Computed values

* CaIrRhO6 [P312]: r²SCAN DOS within ~0.2 eV of EF 0.631 states/eV per atom, electron spin polarization in an energy window around EF 62.97 %, maximum local spin moment 0.849 μB
* SrPd7 [Fm-3m]: r²SCAN+D3(BJ)-ATM+SOC DOS within ~0.2 eV of EF 1.289 states/eV per atom
* KNaGa2Si2 [P4mm]: LAK (remark: doubtful) DOS within ~0.2 eV of EF 0.130 states/eV per atom
* Zn2InN [R-3m]: GGA-PBEsol DOS within ~0.2 eV of EF 0.267 states/eV per atom, mean Fermi speed 6.096 10⁵ m/s, isotropic shear modulus μ (Hill approximation) 38.40 GPa, modulus of elasticity (Hill average) 99.99 GPa, C11 164.9 GPa, C12 70.99 GPa
* TiMnTe4 [P-3m1], under an applied pressure of 0.5 GPa: r²SCAN+rVV10 DOS within ~0.2 eV of EF 0.494 states/eV per atom, electron spin polarization in an energy window around EF 52.42 %, maximum local spin moment 3.602 μB
* TiNbRu3Ga [Amm2], -1.5% [001] uniaxial strain: vdW-DF2 DOS within ~0.2 eV of EF 0.245 states/eV per atom, strain energy per atom 2.332 meV/atom, uniaxial stress (tension positive) -2.962 GPa
* Ni2SnSb [P-6m2], +2.4% (0001) biaxial strain, out-of-plane dimension fixed: r²SCAN DOS within ~0.2 eV of EF 0.501 states/eV per atom, mean Fermi speed 6.567 10⁵ m/s, orientationally averaged unscreened plasma frequency 6.172 eV, intraband plasma frequency ωp (E ∥ ab) 6.833 eV, Drude ħω_p (c-axis component) 4.573 eV, ⟨ρλ⟩ (orientational average) 10.04 10⁻¹⁶ Ω m²
* InZnAsO [R-3m]: r²SCAN DOS within ~0.2 eV of EF 0.183 states/eV per atom
* Mg2Pt4Pd2B [I4/mmm]: r²SCAN (remark: doubtful: the average over energy may be far from the value at the Fermi level itself, and can even change the other way) DOS within ~0.2 eV of EF 0.453 states/eV per atom
* YAu3B2 [P6/mmm], lattice parameters set to YIr3B2 values: GGA-PBEsol DOS within ~0.2 eV of EF 0.473 states/eV per atom, orientationally averaged unscreened plasma frequency 5.829 eV, intraband plasma frequency ωp (E ∥ ab) 5.341 eV, Drude ħω_p (c-axis component) 6.700 eV, ⟨ρλ⟩ (orientational average) 9.422 10⁻¹⁶ Ω m², bulk resistivity × MFP, basal plane 11.09 10⁻¹⁶ Ω m²
* cobalt monoboride (CoB) [Cmcm]: SCAN+rVV10 DOS within ~0.2 eV of EF 0.313 states/eV per atom, mean Fermi speed 3.357 10⁵ m/s
* zirconium sulfocarbide MAX phase [P6_3/mmc], +3% (10-10) biaxial strain, out-of-plane dimension fixed: mBEEF DOS within ~0.2 eV of EF 0.220 states/eV per atom
* Ru2Cu2Zn3Cd [Fmmm], +2% (001) biaxial strain, out-of-plane dimension fixed: r²SCAN+SOC DOS within ~0.2 eV of EF 0.409 states/eV per atom, strain energy per atom 12.04 meV/atom, ⟨σ∥⟩ (tension positive) 6.573 GPa
* BaMnP [P4/nmm]: DFT-LDA DOS within ~0.2 eV of EF 0.837 states/eV per atom, electron spin polarization in an energy window around EF -29.37 %, maximum local spin moment 1.392 μB
* ZrNbMo4 [P-3m1]: HSEsol DOS within ~0.2 eV of EF 0.548 states/eV per atom, isotropic shear modulus μ (Hill approximation) 78.81 GPa, modulus of elasticity (Hill average) 212.2 GPa, C11 357.4 GPa, C12 163.5 GPa, C13 198.7 GPa
* Sr2Al3Zn [R-3m]: HSE DOS within ~0.2 eV of EF 0.477 states/eV per atom